At the DFT-PBE level, MoCoB (Pnma, #62) ((010)-plane biaxial strain: -1%) shows a density of states within about 0.4 eV of the Fermi level of 0.550 states/eV per atom, an energy relative to the unstrained cell of 3.156 meV/atom and a mean in-plane stress, positive in tension of -5.013 GPa.